Calculated properties

Formula	Symmetry	Case	Theory	Remark	Result
B1 ZrN	-	vacancy-assisted diffusion of substitutional Ni on Zr sites, path: the lowest for long-range travel	RPBE	a rival form or path lies close; not checked against measurements	ΔV$_{m}$ (> 0 if the migration barrier rises under compression) 5.6 Å^3; strain derivative of the migration barrier for biaxial strain in the (001) plane (tensile positive), minimum over orientations -151 meV/%; strain derivative of the migration barrier for biaxial strain in the (001) plane (tensile positive), maximum over orientations -113 meV/%; minimum strain derivative of the migration barrier over orientations, uniaxial stress along [100] (tensile strain positive) -66 meV/%; highest change in migration barrier per unit tensile strain over all orientations, uniaxial stress along [100] -35 meV/%
zinc-blende InP	F-43m	Ni migration by the interstitial mechanism, path: the lowest for long-range travel, charge 0	r²SCAN	this method missed its lab check	ΔV$_{m}$ (> 0 if the migration barrier rises under compression) -0.8 Å^3; biaxial strain sensitivity of the activation energy for migration, (001) plane, tension positive 3 meV/%; minimum strain derivative of the migration barrier over orientations, uniaxial stress along [110] (tensile strain positive) -25 meV/%; highest change in migration barrier per unit tensile strain over all orientations, uniaxial stress along [110] 29 meV/%
cubic BN	-	Br hopping between interstitial positions, path: the lowest for long-range travel, charge -1	PBEsol	a rival form or path lies close; not checked against measurements	ΔV$_{m}$ (> 0 if the migration barrier rises under compression) -1.4 Å^3; strain derivative of the migration barrier for biaxial strain in the (001) plane (tensile positive), minimum over orientations 9 meV/%; strain derivative of the migration barrier for biaxial strain in the (001) plane (tensile positive), maximum over orientations 73 meV/%; minimum strain derivative of the migration barrier over orientations, uniaxial stress along [110] (tensile strain positive) -106 meV/%; highest change in migration barrier per unit tensile strain over all orientations, uniaxial stress along [110] 115 meV/%
4H-SiC	P6$_{3}$mc	vacancy-assisted diffusion of substitutional S on Si sites, path: the lowest for long-range travel within one plane, charge +1	DD-r2SCAN	a rival form or path lies close; not checked against measurements	ΔV$_{m}$ (> 0 if the migration barrier rises under compression) 8.0 Å^3
fcc Au	-	vacancy-assisted diffusion of substitutional Ta on Au sites, path: the lowest for long-range travel	PBEsol	this method missed its lab check	ΔV$_{m}$ (> 0 if the migration barrier rises under compression) 3.1 Å^3; strain derivative of the migration barrier for biaxial strain in the (111) plane (tensile positive), minimum over orientations -42 meV/%; strain derivative of the migration barrier for biaxial strain in the (111) plane (tensile positive), maximum over orientations 0 meV/%; minimum strain derivative of the migration barrier over orientations, uniaxial stress along [100] (tensile strain positive) -78 meV/%; highest change in migration barrier per unit tensile strain over all orientations, uniaxial stress along [100] 35 meV/%
zinc blende GaP	F$\bar{4}$3m	B hopping between interstitial positions, path: the lowest for long-range travel, charge -1	r²SCAN	a rival form or path lies close; not checked against measurements	ΔV$_{m}$ (> 0 if the migration barrier rises under compression) 3.4 Å^3; strain derivative of the migration barrier for biaxial strain in the (001) plane (tensile positive), minimum over orientations -118 meV/%; strain derivative of the migration barrier for biaxial strain in the (001) plane (tensile positive), maximum over orientations 102 meV/%; minimum strain derivative of the migration barrier over orientations, uniaxial stress along [110] (tensile strain positive) -98 meV/%; highest change in migration barrier per unit tensile strain over all orientations, uniaxial stress along [110] 54 meV/%
C-type Y$_{2}$O$_{3}$	-	Cl hopping between interstitial positions, path: the lowest for long-range travel, charge +1	PBEsol	a rival form or path lies close; not checked against measurements	ΔV$_{m}$ (> 0 if the migration barrier rises under compression) -1.8 Å^3; strain derivative of the migration barrier for biaxial strain in the (001) plane (tensile positive), minimum over orientations -11 meV/%; strain derivative of the migration barrier for biaxial strain in the (001) plane (tensile positive), maximum over orientations 47 meV/%; minimum strain derivative of the migration barrier over orientations, uniaxial stress along [110] (tensile strain positive) -29 meV/%; highest change in migration barrier per unit tensile strain over all orientations, uniaxial stress along [110] 53 meV/%
Ta	Im$\bar{3}$m	vacancy-assisted diffusion of substitutional Re on Ta sites, path: the lowest for long-range travel	PBEsol	this method missed its lab check	ΔV$_{m}$ (> 0 if the migration barrier rises under compression) 1.0 Å^3; strain derivative of the migration barrier for biaxial strain in the (110) plane (tensile positive), minimum over orientations -18 meV/%; strain derivative of the migration barrier for biaxial strain in the (110) plane (tensile positive), maximum over orientations -8 meV/%; strain coefficient of the migration energy under uniaxial tension along [100] -4 meV/%
zircon-type HfSiO$_{4}$	-	Au hopping between interstitial positions, path: the lowest for long-range travel along one line, charge -1	r²SCAN	a rival form or path lies close; not checked against measurements	ΔV$_{m}$ (> 0 if the migration barrier rises under compression) 0.8 Å^3; biaxial strain sensitivity of the activation energy for migration, (001) plane, tension positive -57 meV/%; minimum strain derivative of the migration barrier over orientations, uniaxial stress along [100] (tensile strain positive) -70 meV/%; highest change in migration barrier per unit tensile strain over all orientations, uniaxial stress along [100] 16 meV/%
cubic Sc$_{2}$O$_{3}$	-	vacancy-assisted diffusion of substitutional F on O sites, path: the lowest for long-range travel, charge +3	r²SCAN	the pair may not be bound; a rival form or path lies close; not checked against measurements	ΔV$_{m}$ (> 0 if the migration barrier rises under compression) 3.5 Å^3; strain derivative of the migration barrier for biaxial strain in the (001) plane (tensile positive), minimum over orientations -86 meV/%; strain derivative of the migration barrier for biaxial strain in the (001) plane (tensile positive), maximum over orientations -14 meV/%; minimum strain derivative of the migration barrier over orientations, uniaxial stress along [110] (tensile strain positive) -49 meV/%; highest change in migration barrier per unit tensile strain over all orientations, uniaxial stress along [110] 20 meV/%
theta-Al$_{2}$O$_{3}$	C2/m	Ta hopping between interstitial positions, path: the lowest for long-range travel along one line, charge +2	HSE06	a rival form or path lies close; not checked against measurements	ΔV$_{m}$ (> 0 if the migration barrier rises under compression) 0.5 Å^3
bcc W	-	vacancy-assisted diffusion of substitutional Pt on W sites, path: the lowest for long-range travel	r²SCAN	the same calculation in PBEsol missed its lab check	ΔV$_{m}$ (> 0 if the migration barrier rises under compression) 1.1 Å^3; strain derivative of the migration barrier for biaxial strain in the (110) plane (tensile positive), minimum over orientations -85 meV/%; strain derivative of the migration barrier for biaxial strain in the (110) plane (tensile positive), maximum over orientations 48 meV/%; minimum strain derivative of the migration barrier over orientations, uniaxial stress along [100] (tensile strain positive) -16 meV/%; highest change in migration barrier per unit tensile strain over all orientations, uniaxial stress along [100] 1 meV/%
CaF$_{2}$	Fm$\bar{3}$m	Mg hopping between interstitial positions, path: the lowest for long-range travel, charge +2	r²SCAN	a rival form or path lies close; not checked against measurements	ΔV$_{m}$ (> 0 if the migration barrier rises under compression) 13.0 Å^3; strain derivative of the migration barrier for biaxial strain in the (001) plane (tensile positive), minimum over orientations -142 meV/%; strain derivative of the migration barrier for biaxial strain in the (001) plane (tensile positive), maximum over orientations -85 meV/%; minimum strain derivative of the migration barrier over orientations, uniaxial stress along [110] (tensile strain positive) -65 meV/%; highest change in migration barrier per unit tensile strain over all orientations, uniaxial stress along [110] 20 meV/%
zinc-blende ZnS	F-43m	Ge migration by the interstitial mechanism, path: the lowest for long-range travel, charge 0	DD-r2SCAN	a rival form or path lies close; not checked against measurements	ΔV$_{m}$ (> 0 if the migration barrier rises under compression) -4.4 Å^3; strain derivative of the migration barrier for biaxial strain in the (001) plane (tensile positive), minimum over orientations 6 meV/%; strain derivative of the migration barrier for biaxial strain in the (001) plane (tensile positive), maximum over orientations 40 meV/%; minimum strain derivative of the migration barrier over orientations, uniaxial stress along [110] (tensile strain positive) -32 meV/%; highest change in migration barrier per unit tensile strain over all orientations, uniaxial stress along [110] 73 meV/%
cubic diamond (C)	-	Pt hopping between interstitial positions, path: the lowest for long-range travel, charge 0	r²SCAN	a rival form or path lies close; this method missed its lab check	ΔV$_{m}$ (> 0 if the migration barrier rises under compression) 1.2 Å^3; strain derivative of the migration barrier for biaxial strain in the (001) plane (tensile positive), minimum over orientations -233 meV/%; strain derivative of the migration barrier for biaxial strain in the (001) plane (tensile positive), maximum over orientations 131 meV/%; minimum strain derivative of the migration barrier over orientations, uniaxial stress along [110] (tensile strain positive) -273 meV/%; highest change in migration barrier per unit tensile strain over all orientations, uniaxial stress along [110] 187 meV/%